DFT results

β-Si3N4(0001) with 6.0 NH2 and 6.0 NH per nm², surface N atom (bonded to 2 H and Si, and to C of the adsorbate; donating 2 H bonds to N; 0.1 Å below the adsorbate-free surface's top heavy atom) beside intact adsorbed hexafluoroacetylacetone (enol), coverage 0.67 per nm² | r2SCAN on r2SCAN+rVV10 geometries (remark: at best metastable, as a reacted form is lower) | initial-state Bader charge of N (no core hole): -1.44 e | Q_Bader of N (final state, incl. core-hole charge): -1.37 e
clean AlN(101̄0), surface N atom (bonded to 3 Al, and to W of the adsorbate; 0.1 Å above the adsorbate-free surface's top heavy atom) beside intact adsorbed WF6, adsorption density 1.08 nm⁻² | r2SCAN on r2SCAN+rVV10 geometries (remark: partly dissociated, with a bond stretched by over 18%; at best metastable, as a reacted form is lower; less sure, as electrons probably drifted into a level that the hole pulls down) | Q_Bader of N (final state, incl. core-hole charge): -1.48 e
surface-hydroxylated m-HfO₂(1̄11) (2.3 OH_t and 2.3 OH_br per nm²), N atom (bonded to N) of intact adsorbed N2O, adsorption density 0.76 nm⁻² | r2SCAN on r2SCAN+rVV10 geometries | initial-state Bader charge of N (no core hole): 0.50 e
am-SiO₂ with a surface OH concentration of 4.1 per nm², N atom (in a molecule with no bond to the surface; bonded to 2 C and Si) of intact adsorbed SiH2(NEt2)2, adsorption density 0.69 nm⁻² | r2SCAN on r2SCAN+rVV10 geometries (remark: one small patch, and a learned potential made the glass; the surface is metastable, as it has a lower form) | initial-state Bader charge of N (no core hole): -1.58 e | Q_Bader of N (final state, incl. core-hole charge): -1.34 e | adsorbate's uptake of Bader electrons in response to core ionisation (overstates the charge transfer): 0.08
clean Ru(0001) surface, N atom (bonded to 2 C and Ta, and to Ru of the surface; one of 3 alike) of intact adsorbed Ta(NMe2)5, adsorption density 0.99 nm⁻² | r2SCAN on r2SCAN+rVV10 geometries (remark: at best metastable, as a reacted form is lower) | initial-state Bader charge of N (no core hole): -1.18 e | Q_Bader of N (final state, incl. core-hole charge): -1.16 e | adsorbate's uptake of Bader electrons in response to core ionisation (overstates the charge transfer): 0.71 | difference between the highest and lowest initial-state N 1s shifts of like atoms: 0.35 eV